Computed values

According to PBE, a two-dimensional crystal of ordered TiCl1.5Br1.5 (remark: doubtful) has an electron affinity of 5.12 eV.
According to PBE, HfZrW4 (F-43m) (+4.5% biaxial strain in the (001) plane, other dimensions held) has a density of states within about 0.2 eV of the Fermi energy of 0.455 states/eV per atom, an E_strained − E_unstrained of 101.6 meV atom⁻¹ and an avg. in-plane stress (+ = tension) of 17.68 GPa.
At the r2SCAN level, O6 Pb1 Sr1 Ti2 (No. 121) (uniaxially strained by +3% along [001]) shows a V/N of 12.2 Å³/atom.
According to PBEsol, Hf1 N4 Nb2 Ti1 (No. 10) (uniaxially strained by -2% along [010]) has a d_max from Nb to its first coordination shell of 2.236 Å and an avg. transverse strain ε_T of 0.614 %.